When erbium on the boron site in cubic boron arsenide in F-43m, No. 216 is calculated with HSE06, the nearest-neighbour distance d$_{NN}$ of Er (neighbour: As), charge +2 is 2.48 Å, the Er dopant offset from the lattice site at q = +2 is 0.92 Å, the nearest-neighbour distance d$_{NN}$ of Er (neighbour: As), charge +1 is 2.50 Å, the Er dopant offset from the lattice site at q = +1 is 0.88 Å, the nearest-neighbour distance d$_{NN}$ of Er (neighbour: As), charge 0 is 2.44 Å and the Er dopant offset from the lattice site at q = 0 is 1.08 Å.